DFT results

| Crystal | Space group | Functional | Result |
|---|---|---|---|
| WMn4Al3 | P4/mmm | DFT-r2SCAN | colour CIELAB (L*) 77; colour CIELAB (a*) 2; colour CIELAB (b*) 2; colour CIELAB (C*) 3 |
| LaNiRhGa | R3m | DFT-r2SCAN | electrons per atom (filled shells, Rh 4d) 8.4; band centre from the Fermi level (filled shells, Rh 4d) -2.55 eV; electrons per atom (filled shells, Ga 4s) 1.2; band centre from the Fermi level (filled shells, Ga 4s) -7.17 eV; electrons per atom (filled shells, Ga 4p) 2.2; band centre from the Fermi level (filled shells, Ga 4p) -2.97 eV |
| Cu2Au2Si | Fmm2 | DFT-r2SCAN | unscreened plasma energy of free electrons 3.85 eV; least unscreened plasma energy over polarisations 3.34 eV; lowest plasmon 13.03 eV; sunlight absorbed by an opaque piece 42 %; daylight through a 10 nm film 17 %; width of hyperbolic range 0.00 eV |
| Sr2IrAu3Sn4 | P-4m2, no. 115 | DFT-r2SCAN | states at the Fermi level per eV per atom of its element (Sr 4d) 0.42; states at the Fermi level per eV per atom of its element (Ir 5d) 1.00; states at the Fermi level per eV per atom of its element (Au 5d) 0.11; states at the Fermi level per eV per atom of its element (Sn 5s) 0.084; states at the Fermi level per eV per atom of its element (Sn 5p) 0.46 |